DFT results

With DFT-HSE06, we obtain for the Si-site vacancy in the interface region of SiO<sub>2</sub> on a 4H-SiC(1-100) substrate (on the 4H-SiC side, 5.6 Å from interface 2, site with 4 C nearest neighbors) (remark: one site in one model; this method missed its lab check) an isotropic C-13 hyperfine parameter of the atom with the largest spin population, charge -1 of 49.2 MHz. Calculations on C_Si close to the SiO<sub>2</sub>–Si<sub>3</sub>N<sub>4</sub> interface (a-SiO<sub>2</sub> side, 1.8 Å from interface 2, local coordination 1 N + 3 O) with DFT-HSE06 (remark: one site in one model; its depth differs with its charge; this method missed its lab check) yield an isotropic C-13 hyperfine parameter of the atom with the largest spin population, charge -1 of 498.2 MHz. With DFT-HSE06, we obtain for C on O's site with added H near the interface of amorphous HfO2 on amorphous InGa3Zn2O8 (1.9 Å into the amorphous InGa3Zn2O8 from interface 1) (remark: one site in one model; this method missed its lab check) an isotropic C-13 hyperfine parameter of the atom with the largest spin population, charge 0 of 111.5 MHz.